thermal ALD of CoSi2 on Si-terminated CoSi2(111) from Co(tmeda)Cl2, then Si2H6, doses: 10 Pa for 2 s then 100 Pa for 10 s, with 5 s purges, tmeda: tetramethylethylenediamine / a mean-field microkinetic model on rev-vdW-DF2 (worse than guessing on published processes) (remark: this model missed its lab check; growth from the precursor alone may be false; the precursor already loosens a ligand as it lands; the model has no sink for the precursor's carbon, so any that stays limits growth; some by-products' volatility is assumed; saturation is unsure, as dense layers rebuild the surface; self-limited growth) / net growth per cycle (GPC) of Co at 100 °C: 1.4 atoms/nm² / net growth per cycle (GPC) of Si at 100 °C: 2.7 atoms/nm²
CoSi film grown by thermal ALD from sequential CoCl₂ and Si₂H₆ exposures, in that order, on Co/Si-terminated CoSi(100), doses: 10 Pa for 2 s then 100 Pa for 10 s, with 5 s purges / a mean-field microkinetic model on r2SCAN+rVV10//rev-vdW-DF2 (worse than guessing on published processes) (remark: this model missed its lab check; growth from the precursor alone may be false; some by-products' volatility is assumed; the slab's lower magnetic state isn't used; self-limited growth, off the film's composition; the amount may depend on the film's assumed reach) / net growth per cycle (GPC) of Co at 400 °C: 19 atoms/nm² / net growth per cycle (GPC) of Si at 400 °C: 38 atoms/nm²